Crystal	Space group	System	Method	Remark	Result
a regular O atom (as a self-trapping site) near the interface of amorphous HfO2 on amorphous SiO2	-	0.6 Å into the amorphous HfO2 from interface 2, at a site bonded to 1 Hf + 1 Si	HISS	one site in one model; shallow levels aren't counted	stable charge with the Fermi level at the VBM of amorphous HfO2 1 e; stable charge with the Fermi level at the CBM of amorphous HfO2 0.00 e
SiH₃Cl(ads) → SiH₃(ads) + Cl(ads) on Si-terminated NbSi₂(101̄2), CH₃O-precovered at 7.8 nm⁻²	-	A = 1.53 nm²	r²SCAN+rVV10//rev-vdW-DF2	the same calculation in rev-vdW-DF2 missed its lab check on clean surfaces' barriers; the saddle has no imaginary mode on a rigid slab; the surface itself rearranges; the layer rearranges into a higher form than its reference, and a lower one may exist; the barrier may be too low, as DFT didn't follow the whole path; it binds differently on the clean surface	energy of the transition state less that on the clean surface, both relative to the gas 2.43 eV
a single Al adatom at an A step (with a square microfacet) of Pd(111)	-	-	transition-state theory on RPBE with PBEsol's prefactor	the same calculation in r2SCAN+rVV10 missed its lab check on barriers; the adatom is metastable, as it's lower once it enters or rearranges the surface; the slab's magnetism may be an artefact	rate per path of descending the step by a hop (25 °C) 2500 s⁻¹; rate per path of descending the step by a hop (100 °C) 180000 s⁻¹; rate per path of descending the step by a hop (250 °C) 2.5e+07 s⁻¹; rate per path of descending the step by a hop (400 °C) 3.7e+08 s⁻¹
HfZrO₄ (HZO)	P1̄	palladium substituting for hafnium (Pd(Hf)), atomically ordered alloy, growth limit most favourable to defect formation, palladium and hafnium chemical potentials of -0.08 and -9.21 eV, respectively, measured from the elements	r²SCAN with HSE06 band edges	not checked against measurements	formation energy with Fermi level at valence band top (charge 0) 2.01 eV; formation energy with Fermi level at valence band top (charge -1) 4.45 eV; formation energy with Fermi level at valence band top (charge -2) 6.99 eV; formation energy with Fermi level at valence band top (charge -3) 11.24 eV; formation energy with Fermi level at valence band top (charge -4) 16.11 eV; formation energy with Fermi level in mid gap 1.61 eV
bilayer of GaSe-type Ga2SeTe (Se-Ga-Ga-Te from the bottom) on ZrSe2 in AbC BaaB stacking	-	stacking notation starts at the bottom, capitals mark anions, common in-plane lattice imposed on the layers	optB86b-vdW	not checked against measurements; rough, as the gap is nearly or fully closed	valence band maximum relative to the vacuum above -4.900 eV; conduction band minimum relative to the vacuum above -4.872 eV
beta-silicon nitride	P6₃/m	sulfur substituting for nitrogen (S(N)), N site at Wyckoff 2c (3-fold axis), q = -1, without phonon–carrier scattering, defect density 1e20 cm⁻³, orientational average	HSE06 (partly with r²SCAN force constants) + T-matrix and Boltzmann transport	the same calculation in r2SCAN missed its lab check on dopants that give free carriers; this method makes the pure crystal's conductivity far too high	lattice thermal conductivity at 300 K (with only the defect's mass change) 167 W/(m K)
a-InGaO (In:Ga = 1:5)	-	Ga atom (bonded to 4 O; 3.05 Å from the defect) at an O vacancy (charge +2; the missing O was bonded to 1 In and 2 Ga; nearest metals Ga at 2.1 Å, In at 2.3 Å, Ga at 3.1 Å, Ga at 3.5 Å and In at 3.6 Å)	r2SCAN	not checked against measurements; a learned potential made the glass; without the cell's charged background, about 0.2 eV higher per unit of positive charge; with the core hole its sign may differ	initial-state Ga 1s binding-energy shift (relative to its element's mean in the defect-free film) 0.56 eV; initial-state Ga 1s binding-energy shift (relative to the same atom without the defect) 0.70 eV
Rh(acac)(CO)₂* → Rh(acac)(CO)* + CO* on Rh(211) with 7.9 NH nm⁻² preadsorbed	-	1.78 nm² cell, acac: acetylacetonate	optB88-vdW//rev-vdW-DF2	the same calculation in rev-vdW-DF2 missed its lab check on clean surfaces' barriers; the barrier may be too high, as the path starts above the reactants' lowest state; the layer rearranges into a higher form than its reference, and a lower one may exist	activation barrier from the adsorbed reactant 0.46 eV; energy of the transition state relative to the gas-phase reactant -1.60 eV
clean NiAl(110) surface	-	ordered monolayer of the phosphonic acid C2H7O3P (R-PO(OH)2 → RPO3H* + ½ H2, R = ethyl), 3.46 molecules/nm², 2 per cell	optB88-vdW on rev-vdW-DF2 geometries	this kind of calculation missed its lab check; such changes were mostly too negative; noisy by about 0.05 eV	change in work function on coating -1.73 eV
antipolar orthorhombic (Pbca) HfO2 with Y on 9.38% of the cation sites and V on 9.38% of the cation sites	-	stress-free, one quasi-random Hf26Y3V3O64 cell	PBEsol	not checked against measurements	energy relative to the polar Pca21 phase 9.6 meV per formula unit
SiMe2(NMe2)2 adsorbed on fluorinated rutile SnO2(110), with 4.7 terminal F and 4.7 bridging F per nm²	-	not dissociated, surface concentration 0.78E14 cm-2	r²SCAN+rVV10	the gap nearly closes, so it's sensitive to the cell and method	net Bader charge on the adsorbate 0.98 e; vacuum level shift on adsorption -3.54 eV; magnitude of the adsorbate's Hirshfeld spin moment 1.00 μB
monoclinic Al7 N8 Sc1	Cm	lead substituting for scandium (Pb(Sc)), alloy with an ordered atomic arrangement	r2SCAN	-	unpaired electrons (charge +1) 0.0; unpaired electrons (charge 0) 1; unpaired electrons (charge -1) 0.0; local moment on the Pb atom (charge 0, in its PAW sphere) 0.15 μB
structurally distorted (100)-oriented cubic TaN with a bare surface	-	surface Ta atom (bonded to 5 N and H, and to C of the adsorbate; 0.7 Å below the adsorbate-free surface's top heavy atom) beside intact adsorbed Pt(MeCp)Me3, adsorbate coverage of 0.65 per nm²	RPBE ΔSCF on r²SCAN+rVV10 geometries	its lab check passed, but had no case like this; the thin slab distorts; the surface is metastable, as it has a lower form; partly dissociated, with a bond stretched by over 18%; the slab is probably too thin, so it may be 0.4 eV off; its calibration, in a metal, may not carry over	core-level Ta 4f7/2 binding energy (from the Fermi level, calibrated to one measured line) 23.90 eV
clean CoSi₂(111) surface with Si–Co–Si trilayer termination	-	Mo atom (bonded to 6 F) of intact adsorbed MoF6, adsorbate coverage of 0.91 per nm²	r²SCAN ΔSCF on r²SCAN+rVV10 geometries	not checked against measurements; partly dissociated, with a bond stretched by over 18%; at best metastable, as a reacted form is lower; about the mean of a spin-split line; less sure for a transition metal in a compound	core-level Mo 3d5/2 binding-energy shift (relative to Mo bonded to 6 F in gaseous MoF6, after adding the adsorbate-free surface's work function) -9.13 eV; initial-state part of the Mo 3d5/2 shift (relative to Mo bonded to 6 F in gaseous MoF6, after adding the adsorbate-free surface's work function) -4.44 eV; final-state (screening) part of the Mo 3d5/2 shift (relative to Mo bonded to 6 F in gaseous MoF6, after adding the adsorbate-free surface's work function) -4.69 eV
diamond-cubic Ge	Fd-3m	interstitial H, at the measured lattice, charge 0, spin 1/2, about D3d symmetry, nucleus: H with 2 Ge at 1.67 to 1.68 Å, part of the defect, 1.67 Å from the atom with the most spin	HSE06	this charge is never the stable one; probably depends on the cell's size	principal ¹H hyperfine value (smallest in size) -21.4 MHz; principal ¹H hyperfine value (middle in size) -59.0 MHz; principal ¹H hyperfine value (largest in size) -59.0 MHz
clean Si(001)-2×1, strained by −1.5% in its plane	-	reaction Bi (adatom) + Si (top layer) → Bi (top layer) + Si (adatom) (an adatom's exchange into the top layer), 2.29 nm² cell	HSE06-D3(BJ)//r²SCAN+rVV10	not checked against measurements; a structure isn't fully relaxed; its electronic state is in doubt; may be too high, as neighbouring dimers tilt alike at a saddle	activation barrier 1.29 eV; reverse barrier 1.48 eV
SiH4 adsorbed on Si-terminated NiSi2(111) precovered with 13.0 Ni per nm²	-	1.15 nm² cell	rev-vdW-DF2	-	net Bader charge on the adsorbate 0.04 e; work function change on adsorption 0.05 eV; highest harmonic wavenumber of the adsorbate 2140 cm-1
Si dangling bond (backed by three N) after O addition, near the interface of Si₃N₄ on the polar faces of Al₀.₂₅Ga₀.₇₅N	-	interface 2 between Al₀.₂₅Ga₀.₇₅N (N face, (0001̄)) and amorphous Si₃N₄, 1.0 Å into the Si₃N₄	HISS	one site in one model; a lower structure may be missing; the passivant also bonds to other atoms; its rebonding leaves an atom further out short of a bond; the same calculation in HSE06 missed its lab check	transition level above valence band of Al0.25Ga0.75N (+1/-1) 2.53 eV
H-terminated Si₀.₅Ge₀.₅(100)-(2×1) (one H per dimer atom) after addition of 4.9 HCl per nm²	-	recoil ejection of H from the surface, H knocked outward at 0° to the surface normal, starting 1.98 Å below the highest atom, 1 H-Ge bond to the substrate, 1.22 nm² supercell at 0 K	r²SCAN molecular dynamics	not checked against measurements; from the kinematics of one elastic head-on hit from behind, so not a sputtering threshold	minimum He ion energy to give the threshold recoil 5.22 eV; minimum Ne ion energy to give the threshold recoil 18.5 eV; minimum Ar ion energy to give the threshold recoil 34.9 eV; minimum Kr ion energy to give the threshold recoil 71.4 eV; minimum Xe ion energy to give the threshold recoil 111 eV; minimum electron energy to give the threshold recoil 1.54 keV
Pb2ZrTiO6	R3m	Bi on Ti's site	DD-RSH-CAM	-	distance from the Bi atom to its nearest neighbour, O (charge +1) 2.03 Å; displacement of the Bi atom from the lattice site (charge +1) 0.11 Å; distance from the Bi atom to its nearest neighbour, O (charge -1) 2.22 Å; displacement of the Bi atom from the lattice site (charge -1) 0.02 Å
a-GaZnO (Ga:Zn = 1:2)	-	O atom (bonded to 2 Ga and 1 Zn at 1.87 to 2.11 Å), no defects, quench #4	LAK on r²SCAN geometries	such values missed their lab check; a learned potential made the glass	quadrupole coupling C_Q of ¹⁷O 4.63 MHz
cubic Al3 In1 P4	P4̄3m	silicon interstitial (Siᵢ), alloy with an ordered atomic arrangement	HSE06	the guest may have taken a host atom's site	distance from the Si atom to its nearest neighbour, P (charge +4) 2.25 Å; distance from the Si atom to its nearest neighbour, P (charge 0) 2.27 Å
Ru(0001) with hcp-site O at one-quarter-monolayer coverage in a (2×2) arrangement	-	band of the antisymmetric deformation of CH3 bonded to Pt (mixed with the bend of CH bonded to two C and Pt; 6 modes per cell) at the reacting site after the step Pt(MeCp)Me3 → C9H15Pt* + H* (Pt(MeCp)Me3 dissociates at a C-H bond of the ring's methyl), simulation cell of 1.0 nm²	rev-vdW-DF2	such values missed their lab check in r2SCAN+rVV10; the product may have lower forms	harmonic wavenumber (intensity-weighted mean) 1409 cm-1
cubic GaSb (gallium antimonide)	F4̄3m	Sb PKA, struck atom bonded to 4 Ga, 15.7 eV transferred, single event, 144 atoms per cell, 0 K, initial momentum ~3° off [110] and 33° off the direction to a bonded atom, Sb lying 4.3 Å downrange at a lateral offset of 0.2 Å	r²SCAN molecular dynamics	-	kinetic energy of the struck atom (at 7.47 fs) 15.01 eV; kinetic energy of the struck atom (at 12.12 fs) 13.84 eV; kinetic energy of the struck atom (at 17 fs) 12.09 eV; kinetic energy of the struck atom (at 25.07 fs) 9.15 eV; kinetic energy of the struck atom (at 34.29 fs) 7.51 eV; kinetic energy of the struck atom (at 50.88 fs) 5.52 eV